Computed values

| Formula | Space group | Case | Theory | Remark | Result |
|---|---|---|---|---|---|
| alpha-quartz SiO2 | P3221 | Re on Si's site, net spin 2 μB at charge +1 and 1 μB at charge 0 | HISS | such barriers missed their lab check, and real ones can be far lower | ΔEb for e⁻ capture (Marcus), initial charge state +1 1.59 eV; Eb (Marcus), hole capture, q = 0 1.48 eV |
| m-hafnium dioxide | - | S at the O position (S_O), 3-fold Hf-coordinated O site, mean distance 2.08 Å, total magnetic moment 0 μB for q = +8 and 1 μB for q = +7 | DFT-r2SCAN | it has rearranged away from the named sites; the same atoms are lower as another defect; one charge is never the lowest (negative U); an unsure charge correction; the carrier changes its orbital on the way; one vibration describes it poorly; the host also self-traps holes; from an extrapolated curve; such barriers missed their lab check, and real ones can be far lower | Eb (Marcus), hole capture, q = +7 0.56 eV |
| gallium mononitride (GaN) | - | Ir interstitial (Ir_i), total magnetization (μB): 0 for q = +1, 1 for q = 0 | DD-r2SCAN | a lower electronic state was found; such barriers missed their lab check, and real ones can be far lower | Eb (Marcus), hole capture, q = 0 0.39 eV |
| α-aluminium oxide | R-3c | Al vacancy (V_Al), total magnetization (μB): 3 for q = 0, 2 for q = -1 | DFT-HSE06 | the spin is unsure; the carrier changes its orbital on the way; such barriers missed their lab check, and real ones can be far lower | Eb (Marcus), hole capture, q = -1 0.04 eV |
| hexagonal La2O3 | P-3m1 | vacancy of La, net spin 0 μB at charge -1 and 1 μB at charge -2, in a metastable form at charge -2 | DD-r2SCAN | a lower electronic state was found; one charge is never the lowest (negative U); the carrier changes its orbital on the way; one vibration describes it poorly; such barriers missed their lab check, and real ones can be far lower | ΔEb for e⁻ capture (Marcus), initial charge state -1 0.02 eV |
| β-gallia | C2/m | C at the O position (C_O), 3-fold Ga-coordinated O site, mean distance 1.87 Å, total magnetic moment 0 μB for q = 0 and 1 μB for q = -1 | DFT-r2SCAN | other motions may carry the capture; one vibration describes it poorly; the host also self-traps holes; from an extrapolated curve; such barriers missed their lab check, and real ones can be far lower | Eb (Marcus), hole capture, q = -1 0.07 eV |
| ordered Hf0.5Zr0.5O2 | Pc | Mg at the Hf position (Mg_Hf), overall spin moment 1 μB when the defect charge is +1, 0 μB when it is 0, metastable arrangement when it is 0 | DD-r2SCAN | the same atoms are lower as another defect; from an extrapolated curve; such barriers missed their lab check, and real ones can be far lower | ΔEb for e⁻ capture (Marcus), initial charge state +1 2.22 eV |
| wurtzite AlN | P63mc | Zr on Al's site, net spin 0 μB at charge +1 and 1 μB at charge 0 | DD-r2SCAN | the carrier changes its orbital on the way; such barriers missed their lab check, and real ones can be far lower | ΔEb for e⁻ capture (Marcus), initial charge state +1 0.15 eV |
| elemental silicon (Si) | - | As-Se pair (As_Si–Se_Si), total magnetization (μB): 0 for q = +1, 1 for q = 0 | HISS | such barriers missed their lab check, and real ones can be far lower | ΔEb for e⁻ capture (Marcus), initial charge state +1 0.06 eV |
| InGaZnO4 | P2/m | vacancy of In next to a vacancy of O, with its cations ordered, on the In site with 6 O neighbours at a mean 2.19 Å and the O site with 3 In + 1 Zn neighbours at a mean 2.12 Å, net spin 1 μB at charge 0 and 0 μB at charge -1 | DFT-HSE06 | from an extrapolated curve; such barriers missed their lab check, and real ones can be far lower | ΔEb for e⁻ capture (Marcus), initial charge state 0 0.14 eV; classical hole-capture energy barrier from the crossing of the configuration-coordinate curves, initial charge -1 0.00 eV; Eb (Marcus), hole capture, q = -1 0.00 eV |
| 4H-carborundum | - | Be at the C position (Be_C), C_k site, net magnetic moment 3 μB when the charge is +1 and 2 μB when it is 0 | HISS | one charge is never the lowest (negative U); the same atoms are lower as another defect; the spin is unsure; such barriers missed their lab check, and real ones can be far lower | ΔEb for e⁻ capture (Marcus), initial charge state +1 1.52 eV; classical hole-capture energy barrier from the crossing of the configuration-coordinate curves, initial charge 0 0.54 eV; Eb (Marcus), hole capture, q = 0 0.42 eV |
| m-zirconium oxide | - | F interstitial (F_i), overall spin moment 1 μB when the defect charge is 0, 0 μB when it is -1, metastable arrangement when it is 0 | HISS | the host also self-traps holes; such barriers missed their lab check, and real ones can be far lower | Eb (Marcus), hole capture, q = -1 0.00 eV |
| beta-trisilicon tetranitride | P6_3/m | Ir at the Si position (Ir_Si), total magnetization (μB): 1 for q = 0, 2 for q = -1 | DFT-r2SCAN | the spin is unsure; such barriers missed their lab check, and real ones can be far lower | ΔEb for e⁻ capture (Marcus), initial charge state 0 1.53 eV; Eb (Marcus), hole capture, q = -1 0.90 eV |